HfZrFeGe2 [C2/m] by DFT-r2SCAN => average atomic basin volume of hafnium from Bader analysis 14.7 Å^3, average atomic basin volume of zirconium from Bader analysis 16.1 Å^3, average atomic basin volume of iron from Bader analysis 13.7 Å^3, average atomic basin volume of germanium from Bader analysis 20.2 Å^3